Simulation summary

With r²SCAN, with a whole hole, we obtain for triclinic Zr7N8 (P-1) (element: N, hole: whole) a first inflection of the N K edge with a whole hole of 397.2 eV, a first peak of the N K edge with a whole hole of 399.7 eV, a cross-section at the first peak of the N K edge with a whole hole of 1.270 Mb and a tallest peak of the N K edge with a whole hole of 403.3 eV. Calculations on Ba3Ga3N5 (C2/c) (element: N, hole: whole) with r²SCAN, with a whole hole yield a first inflection of the N K edge with a whole hole of 397.1 eV, a first peak of the N K edge with a whole hole of 400.0 eV, a cross-section at the first peak of the N K edge with a whole hole of 1.626 Mb and a tallest peak of the N K edge with a whole hole of 400.0 eV.